DFT results

r²SCAN-D4//ωB97X-D3(BJ) run on the gas-phase dissociative ionization e⁻ + tBuOH → CH3C(CH2)(CH3)OH⁺ (rearranged) + H + 2 e⁻, parent molecule: tert-butanol finished: 0 K thermochemical threshold energy = 10.01 eV
ωB97M-V//ωB97X-D3(BJ) run on dissociative electron attachment to gas-phase ReCl3 yielding ReCl2⁻ + Cl (remark: not checked against measurements) finished: 0 K thermochemical threshold energy = 0.89 eV
PBE0-D3(BJ)//ωB97X-D3(BJ) run on dissociative electron attachment to gas-phase ICN yielding CN⁻ + I, parent molecule: cyanogen iodide (remark: not checked against measurements) finished: 0 K thermochemical threshold energy = -0.40 eV
CCSD(T)//ωB97X-D3(BJ) run on gas-phase ion-pair dissociation e⁻ + BrF4 → BrF3⁺ + F⁻ + e⁻ (remark: not checked against measurements) finished: 0 K thermochemical threshold energy = 9.72 eV
r²SCAN-D4//ωB97X-D3(BJ) run on ionizing collision of an electron with a free BOI molecule producing BO + I⁺ + 2e (remark: not checked against measurements) finished: 0 K thermochemical threshold energy = 13.92 eV
ωB97M-V//ωB97X-D3(BJ) run on dissociative electron capture by gaseous ZnF2 to give ZnF + F⁻ (remark: not checked against measurements) finished: 0 K thermochemical threshold energy = 1.78 eV
CCSD(T)//ωB97X-D3(BJ) run on gas-phase ion-pair formation e⁻ + Ir(chd) → Ir⁻ + chd⁺ + e⁻, chd: 1,3-cyclohexadiene (remark: not checked against measurements; some of this molecule's thresholds have a large triples correction) finished: 0 K thermochemical threshold energy = 9.03 eV
r²SCAN-D4//ωB97X-D3(BJ) run on F-atom loss on electron ionization of gaseous RuF(CO)2 (products: Ru(CO)2⁺ + F + 2 e⁻) (remark: not checked against measurements) finished: 0 K thermochemical threshold energy = 12.60 eV
r²SCAN-D4//ωB97X-D3(BJ) run on gas-phase ion-pair formation e⁻ + GaCl3(NCMe) → GaCl2(NCMe)⁺ + Cl⁻ + e⁻, NCMe: acetonitrile (remark: not checked against measurements) finished: 0 K thermochemical threshold energy = 7.19 eV
PBE0-D3(BJ)//ωB97X-D3(BJ) run on the gas-phase dissociative ionization e⁻ + MoCl(NMe2) → Mo(NMe2)⁺ + Cl + 2 e⁻ (remark: not checked against measurements) finished: 0 K thermochemical threshold energy = 10.65 eV
CCSD(T)//ωB97X-D3(BJ) run on gas-phase ion-pair formation e⁻ + SnMe(NMe2) → Sn(NMe2)⁺ + CH3⁻ + e⁻ (remark: not checked against measurements) finished: 0 K thermochemical threshold energy = 8.71 eV
r²SCAN-D4//ωB97X-D3(BJ) run on gas-phase ion-pair formation e⁻ + SiMe(NHMe) → SiMe⁻ + NHMe⁺ (rearranged) + e⁻ (remark: not checked against measurements) finished: 0 K thermochemical threshold energy = 9.27 eV
r²SCAN-D4//ωB97X-D3(BJ) run on the gas-phase dissociative electron attachment e⁻ + Co(CO)2(NO)(NCMe) → Co(CO)2(NCMe) + NO⁻, NCMe: acetonitrile (remark: not checked against measurements) finished: 0 K thermochemical threshold energy = 2.11 eV
B2GP-PLYP-D3(BJ)//ωB97X-D3(BJ) run on the gas-phase dissociative electron attachment e⁻ + TiCl3(NMe2) → TiCl2(NMe2) + Cl⁻ (remark: not checked against measurements) finished: 0 K thermochemical threshold energy = 0.81 eV
B2GP-PLYP-D3(BJ)//ωB97X-D3(BJ) run on gas-phase dissociative ionization e⁻ + Si(NMe2)3(OH) → Si(NMe2)3 + OH⁺ + 2 e⁻ (remark: not checked against measurements) finished: 0 K thermochemical threshold energy = 18.61 eV
B2GP-PLYP-D3(BJ)//ωB97X-D3(BJ) run on gas-phase dissociative electron attachment e⁻ + Si(tBu)Cl2 → SiCl2 + tBu⁻ (remark: not checked against measurements) finished: 0 K thermochemical threshold energy = 1.88 eV